Calculated properties

With B3LYP-D4/C-PCM, we obtain for the cleavage of the Si–Si bond in the Si cluster model SiF<sub>3</sub>-SiH<sub>2</sub>OH by HF in water (3 added explicit waters, c(etchant) = 1 mol/L, along the associative path) (remark: this method missed its lab check) a rise in G at 25 °C evaluated between the same two points as the ωB97M-V barrier of 108.4 kJ/mol.

Calculations on a Ga atom (bonded to 4 O at 1.85 to 1.94 Å) in amorphous In-Ga oxide (In:Ga = 1:5) (defect-free, quenched sample 7) with r2SCAN (remark: such values missed their lab check; a learned potential made the glass) yield a ⁷¹Ga C_Q of -16.5 MHz and an EFG tensor asymmetry of 0.85.

With HSE06, we obtain for the point defect Fe<sub>Hf</sub> in hafnium zirconate (HfZrO<sub>4</sub>) in Pc, No. 7 (total magnetic moment 4 μB for q = +2 and 5 μB for q = +1, metastable configuration at q = +2) (remark: the same atoms are lower as another defect; may be a broken-symmetry spin state; the spin is unsure; such energies were too low in their lab check) a vertical emission energy for radiative capture of an electron by the defect in charge state +2 of 4.01 eV.

With RPBE//rev-vdW-DF2, we obtain for *SiCl<sub>2</sub>F → *SiClF + *Cl on the Si/Ti-terminated Ti<sub>5</sub>Si<sub>3</sub>(0001) facet (remark: the program warned about an electronic state) an E<sub>TS</sub> − E<sub>IS</sub>, with the adsorbed reactant as initial state of 0.75 eV.

Calculations on Zn at the fcc Cu Σ13(510)[001] STGB (1.02 at/nm² of solute) with RPBE (remark: the same calculation in r2SCAN missed its lab check) yield an energy change on moving the solute from its most stable bulk Cu site to the most stable segregation site (negative if bound) of -0.20 eV.

Calculations on N in a subsurface interstitial site below the mixed Si–Ti terminated (131) face of C54-phase TiSi<sub>2</sub> (axes a < b < c, the most weakly bound atom of an adsorbed layer of 9.5 N atoms/nm² (7 per cell), with the others left on the surface, most stable site up to 2.15 Å deep) with rev-vdW-DF2 (remark: this method missed its lab check on pure metals; the layer reconstructs the surface, and other reconstructions may be lower) yield an E − E(N on surface) of -0.37 eV.

With r2SCAN with a full core hole, we obtain for an O atom (neighbours Ga at 1.78 Å (which has 4 O), Ga at 1.78 Å (4 O)) in amorphous ternary oxide containing gallium and zinc in a mole ratio of 1 to 1 (defect-free, melt-quenched sample 1, broadened by 1 eV, energy scale aligned to the experimental peak of ZnO) (remark: such values missed their lab check; a learned potential made the glass) a rising-edge energy at 0.25 Mb in the O K-edge absorption spectrum of 531.68 eV, an O K-edge XAS centroid (528–548 eV) of 538.32 eV and an O K-edge XAS peak position (only peak) of 533.7 eV.

With r2SCAN, we obtain for boron monophosphide (BP) in F-43m, No. 216 (stretched along [100], otherwise unconstrained) an elastic strain energy per atom under a tensile strain of 15% of 258.2 meV/atom, an elastic strain energy per atom under a tensile strain of 17.5% of 345.4 meV/atom, an elastic strain energy per atom under a tensile strain of 20% of 442.6 meV/atom, an elastic strain energy per atom under a tensile strain of 22.5% of 549.0 meV/atom, an elastic strain energy per atom under a tensile strain of 25% of 663.3 meV/atom and an elastic strain energy per atom under a tensile strain of 27.5% of 784.4 meV/atom.

Calculations on atomic chlorine adsorbed on the (110) surface of ruthenium monoaluminide (RuAl) in Pm-3m, No. 221 (stepped (5 4 -1) surface, unreconstructed, step direction [1-11], 10.9 Å terrace width, Cl midway across the terrace with 10.3 Å of step per Cl, bonded to 2 Ru and 1 Al on the terrace) with RPBE on rescaled PBEsol geometries (remark: not checked against measurements) yield an energy relative to the most stable terrace site of 0.06 eV.

Calculations on the gas-phase protolysis Rh(MeCp)(chd) + HBr → Rh(chd)Br + MeCpH (MeCpH: 1-methylcyclopentadiene, chd: 1,3-cyclohexadiene) with transition-state theory with Eckart tunneling on ωB97M-V//ωB97X-D3(BJ) (remark: this method missed its lab check on rates; a lower saddle may exist) yield a log10 rate constant (cm3 molecule-1 s-1, 100 °C, high-P limit) of -23.6, a log10 rate constant (cm3 molecule-1 s-1, 200 °C, high-P limit) of -21.6, a log10 rate constant (cm3 molecule-1 s-1, 300 °C, high-P limit) of -20.2 and a log10 rate constant (cm3 molecule-1 s-1, 400 °C, high-P limit) of -19.2.

With RPBE on rescaled r2SCAN geometries, we obtain for a freestanding 0.78-nm-diameter nanowire oriented along the [100] direction of cobalt monosilicide (CoSi) in P2<sub>1</sub>3, No. 198 (20 atoms/cell, cell formula Co<sub>10</sub>Si<sub>10</sub>, 300 K, I ∥ wire axis) (remark: not checked against measurements; functionals differ widely on its moments) a ballistic Landauer conductance at μ − E<sub>F</sub> = -0.1 eV of 1.49 G₀ and a ballistic Landauer conductance at μ − E<sub>F</sub> = +0.2 eV of 2.73 G₀.

With harmonic transition-state theory on rev-vdW-DF2, we obtain for the elementary step TiBr<sub>4</sub>* → TiBr<sub>3</sub>* + Br* on the Al termination of Al<sub>3</sub>Ti(110) at 17.1 nm⁻² H precoverage (slab cell with a surface area of 1.4 nm²) (remark: this method missed its lab check on clean surfaces' barriers; the layer rearranges into a higher form than its reference, and a lower one may exist; the search may have missed a lower arrangement of the layer; may be too fast, as any rise to the separated fragments isn't counted) a log10 of the rate constant of the forward reaction in s⁻¹ at 200 °C of 6.3, a log10 of the rate constant of the forward reaction in s⁻¹ at 300 °C of 7.4 and a log10 of the rate constant of the forward reaction in s⁻¹ at 400 °C of 8.2.

Calculations on a Zn atom (with a share of the trapped electrons; neighbours O at 1.98, 2.12 and 2.34 Å; nearest metal Zn at 2.40 Å; 3.78 Å from the defect) at interstitial H (charge -1; as a hydroxyl; nearest metals Ga at 2.4 Å, Ga at 2.5 Å, Zn at 2.8 Å, Ga at 2.8 Å and Zn at 3.3 Å) in amorphous Ga-Zn oxide (Ga:Zn = 1:2) with HSE06 on r2SCAN geometries (remark: such values missed their lab check; a learned potential made the glass; it may ionize in a larger cell; metals trap two of the electrons, and in HSE06 such forms are almost never as stable as charge +1; includes a lasting rearrangement of the glass) yield a QCC C_Q for Zn-67 of -31.7 MHz and an EFG tensor asymmetry of 0.65.

With rev-vdW-DF2, we obtain for Pd in place of one Co atom 2.1 Å below the Al/Co-terminated CoAl(110) surface (remark: this method missed its lab check on pure metals) a Pd-on-Co substitutional formation energy E<sub>form</sub> with chemical potentials from the elemental solids (Co ferromagnetic) of -0.45 eV and a segregation energy ΔE<sub>seg</sub> referenced to a like site 4.1 Å beneath the surface (negative values favour this site) of -0.30 eV.

Calculations on an O vacancy with added 2 H near the interface of amorphous Al2O3 on ZnO(11-20) (in the ZnO, 0.5 Å away from interface 1) with r2SCAN (remark: one site in one model; not checked against measurements) yield a −ΔE for the capture of 2 free H atoms, with q = +2 before and after capture of 6.73 eV, a −ΔE for the capture of 2 free H atoms, with q = +1 before and after capture of 3.96 eV, a −ΔE for the capture of 2 free H atoms, with q = 0 before and after capture of 4.78 eV, an energy to remove 2 H atoms to the free-atom limit, Fermi level at the ZnO midgap of 6.73 eV and a dissociation energy into 2 free H atoms, Fermi level at the CBM of ZnO of 6.56 eV.

Calculations on the etch step (*O)3SiF + CF3(g) → (*O)2SiF(CF3) + *O• (CF3• breaking the Si-O back bond, from the Si side) on low-cristobalite SiO<sub>2</sub>(101) surface with 4.9 F per 100 Å² (A<sub>cell</sub> = 1.63 nm²) with r2SCAN+rVV10 yield a Si-C distance at the transition state (a bond that the reaction forms) of 1.92 Å and a scissile Si–O bond length in the transition structure of 2.17 Å.

Calculations on Bi on Ge's site next to P on Ge's site in diamond-cubic Ge in Fd-3m (at the measured lattice, charge +1, spin 1/2, about Cs symmetry, nucleus: Bi with 3 Ge at 2.70 Å and 1 P at 2.76 Å, part of the defect, 2.76 Å from the atom with the most spin) with r2SCAN on HSE06 geometries (remark: this charge is never the stable one) yield a spin-up minus spin-down electron count in the atom's Voronoi cell of 0.108 electrons.

Calculations on the reaction NH3* → NH2* + H* on Ir(111) precovered with 1.9 hfac per nm² (1.61 nm² cell, hfac: hexafluoroacetylacetonate) with harmonic transition-state theory on RPBE//rev-vdW-DF2 (remark: any barrier to entering the layer is left out) yield a log10 γ (reaction probability per gas-phase collision with the surface, no blocking by the layer, 300 °C) of -10.0.

With ωB97X-D3(BJ), we obtain for the gas-phase abstraction Ru(acac)3 + OH → Ru(CH3C(O)CHC(CH2)O)(acac)2 + H2O (acac: acetylacetonate) an entropy of reaction at 298 K and 1 bar of 4.1 J/(mol K) and a reaction zero-point energy change ΔE<sub>ZPE</sub> of -1.5 kJ/mol.

With HSE06 ΔSCF on r2SCAN+rVV10 geometries, we obtain for an N atom (in C12H29N3Ta; bonded to 2 C and Ta; N-C 1.47 to 1.48 Å, N-Ta 2.03 Å) of the adsorbed product of the step O-H* + Ta(NtBu)(NEt2)3 → O-Ta(NtBu)(NEt2)2* + HNEt2 on hydroxylated monoclinic ZrO2(-111), with 4.5 bridging OH per nm² (coverage 0.75 per nm²) (remark: its lab check passed, but had no case like this; the product may have lower forms) a N 1s binding energy (referenced to the vacuum level of the adsorbate-free surface, calibrated to one measured line) of 402.68 eV.

In the lab, RuSi (α, CsCl type, Pm-3m) at ambient pressure shows a = 2.9 Å. With PBEsol, we obtain for ruthenium monosilicide (RuSi) in Pm-3m, No. 221 (at a fixed hydrostatic pressure of −2 GPa) a length of lattice vector a of 2.918 Å.

Calculations on an O atom (bonded to C and Ti, and to Ta of the surface; one of 4 alike) of intact adsorbed Ti(OiPr)4 on bare cubic TaN(100), distorted (coverage 0.65 per nm²) with r2SCAN ΔSCF on r2SCAN+rVV10 geometries (remark: not checked against measurements; the thin slab distorts; the surface is metastable, as it has a lower form; the slab is probably too thin, so it may be 0.4 eV off; the hole is probably overscreened in this small cell) yield a core-level O 1s binding-energy shift (relative to O bonded to C and Ti in gaseous Ti(OiPr)4, after adding the adsorbate-free surface's work function) of -0.88 eV and a final-state (screening) part of the O 1s shift (relative to O bonded to C and Ti in gaseous Ti(OiPr)4, after adding the adsorbate-free surface's work function) of -1.79 eV.

With HSE06, we obtain for an O vacancy with added 2 H near the interface of SiO2 on GaN(1-100) (0.7 Å into the amorphous SiO2 from interface 1) (remark: one site in one model; includes a wider rearrangement of the stack; not checked against measurements) a binding energy (positive if bound) relative to 2 separate atoms of interstitial H 4.6 Å into the amorphous SiO2 (Fermi level at the VBM of GaN) of -1.45 eV and a binding energy (positive if bound) relative to 2 separate atoms of interstitial H 4.6 Å into the amorphous SiO2 (Fermi level at mid-gap of GaN) of 0.07 eV.

With RPBE on r2SCAN geometries, we obtain for an extra Pt atom in amorphous Ru50Ta50 (relaxed from the largest voids, mean over sites) (remark: the same calculation in r2SCAN missed its lab check; a learned potential made the glass; single hops understate the barrier to diffusion) an E<sub>m</sub> of the easiest single hop of 1.33 eV.

With LAK on r2SCAN geometries, we obtain for AlP (F-43m) at a substitutional Ge doping level of 3.8×10²⁰ cm⁻³ (P-site dopant fraction x = 1.56%) (periodic dopant array, charge state q = 0, cell fixed to the undoped r2SCAN lattice, local symmetry 3m, no SOC) (remark: not checked against measurements; another form is close in energy, and other methods may prefer it; the valence band edge is ill-defined) a shift on doping of the fourth-lowest level into which the valence band edge splits (majority spin) of 0.234 eV and a spectral weight of the fourth-lowest level into which the valence band edge splits (majority spin) of 29 %.

Calculations on a Zn atom (neighbours O at 1.97, 2.00 and 2.04 Å; H at 1.67 Å; nearest metal Zn at 2.83 Å; 1.67 Å from the defect) at an O vacancy holding one H (charge 0; as H on metal; the missing O was bonded to 1 Ga and 2 Zn; nearest metals Ga at 1.8 Å, Zn at 1.9 Å, Zn at 1.9 Å, Zn at 3.2 Å and Zn at 3.3 Å) in amorphous ternary oxide containing gallium and zinc in a mole ratio of 1 to 5 with HSE06 on r2SCAN geometries (remark: a learned potential made the glass; it may ionize in a larger cell; this form is never the stable one in HSE06) yield a s-like net spin within the atom's PAW radius of -0.002 electrons, a p-projected spin density integrated over the atomic PAW sphere of 0.002 electrons and a spin-up minus spin-down d occupation in the atom's PAW sphere of 0.010 electrons.

With HSE06, we obtain for V_Si near the Si<sub>2</sub>N<sub>2</sub>O/Si(001) interface (Δz = 5.2 Å into Si from interface 1, site with coordination 4 (all Si)) (remark: one site in one model; one charge is only metastable; a nearby site is lower; a lower state of another sort isn't counted; this method missed its lab check) a (+1/0) charge transition level above the a-Si<sub>2</sub>N<sub>2</sub>O VBM of 1.26 eV, a (+1/0) charge transition level below the CBM of amorphous Si<sub>2</sub>N<sub>2</sub>O of 3.75 eV, an E<sub>t</sub> − E<sub>v</sub> (-1/-2), Si of 1.14 eV, a trap level depth E<sub>c</sub> − E<sub>t</sub> for the -1/-2 transition, relative to E<sub>c</sub> of silicon of -0.02 eV, a (-1/-2) charge transition level above the a-Si<sub>2</sub>N<sub>2</sub>O VBM of 2.63 eV and a (-1/-2) charge transition level below the CBM of amorphous Si<sub>2</sub>N<sub>2</sub>O of 2.38 eV.

Calculations on the surface reaction SiH<sub>2</sub>Cl<sub>2</sub>* → SiH<sub>2</sub>Cl* + Cl* on nickel-terminated δ-Ni<sub>2</sub>Si(100) (axes b < a < c) precovered with 13.4 silicon atoms/nm² (slab cell with a surface area of 1.05 nm²) with r2SCAN+rVV10//rev-vdW-DF2 (remark: not checked against measurements; the surface itself rearranges) yield a reaction energy relative to isolated adsorbed species, without coadsorbate interactions of -1.86 eV.

With r2SCAN, we obtain for Li migration by the vacancy mechanism in RhAl in Pm-3m (on Al's site, paired with a vacancy of Al, rich limits set by the pure elements or spontaneous vacancies, ignoring other compounds) (remark: this method missed its lab check; may not be converged with the cell's size; diffusion in real samples may be far faster) an activation energy of diffusion with equilibrium vacancies, Rh-rich of 2.49 eV and an activation energy of diffusion with equilibrium vacancies, Al-rich of 4.27 eV.

Calculations on the reaction Al(dmap)(CH3)* → Al(CH3)* + dmap* on Al/Cu-terminated η2-CuAl(001) (axes b < c < a) (dmap: 1-dimethylamino-2-propoxide) with harmonic transition-state theory on optB88-vdW//rev-vdW-DF2 (remark: the same calculation in rev-vdW-DF2 missed its lab check on barriers; DFT didn't follow the whole path) yield a log10 of the rate constant of the forward reaction in s⁻¹ at 200 °C of 4.4, a log10 of the rate constant of the forward reaction in s⁻¹ at 300 °C of 6.0, a log10 of the rate constant of the forward reaction in s⁻¹ at 400 °C of 7.1 and a log10 of the reverse rate constant in s⁻¹ at 300 °C, per site at unit coverages of 7.8.

With r2SCAN with a full core hole, we obtain for an O atom (neighbours Ga at 1.89 Å (which has 4 O), Ga at 1.91 Å (4 O), Zn at 1.95 Å (4 O); 2.12 Å from the defect) at an O vacancy (charge +2; the missing O was bonded to 2 In and 1 Ga; nearest metals Ga at 2.0 Å, In at 2.4 Å, Zn at 2.8 Å, Ga at 2.8 Å and In at 2.8 Å) in low-density non-crystalline InGaZnO<sub>4</sub> (mass density 4.75 g/cm³) (1 eV broadening applied, energy calibrant: measured ZnO peak) (remark: such values missed their lab check; a learned potential made the glass; includes a lasting rearrangement of the glass) a rising-edge energy at 0.25 Mb in the O K-edge absorption spectrum of 532.07 eV, an O K-edge XAS centroid (528–548 eV) of 538.45 eV, an O K-edge NEXAFS peak position (1st of 3) of 533.6 eV, a photon energy of O K-edge absorption peak 2 of 3 of 536.9 eV and an O K-edge photoabsorption peak location (no. 3 of 3) of 541.3 eV.

Calculations on adsorbed B<sub>2</sub>H<sub>6</sub> on a bare monoclinic HfO<sub>2</sub> (001) surface (coverage 0.95 per nm², reacted: split into BH2 (on Hf and O) and BH4 (on Hf), 2 B-H bonds opened) with HSE06-D3//r2SCAN+rVV10 (remark: not checked against measurements; the surface is metastable, as it has a lower form; other products may be lower) yield an energy of reactive adsorption from the gas phase, negative for exothermic adsorption of -2.62 eV.